Computed values

1. (101) PdMg$_{2}$ surface (I4/mcm), 10.5-Å-thick slab: PET-OMAD-S (machine-learned potential) E$_{surf}$ 1.04 J/m2
2. (100) AuSrP surface (I4$_{1}$md), 4.3-Å-thick slab: PBEsol E$_{surf}$ 0.88 J/m2
3. MgGeN2 (I-42d), (110) surface, 10.0 Å film: LDA E$_{surf}$ 2.13 J/m2
4. (110) AgAu$_{8}$Pd$_{2}$ surface (C2/m), 7.8-Å-thick slab: SG4 (remark: doubtful: it includes the strain energy of another functional's geometry) E$_{surf}$ 1.46 J/m2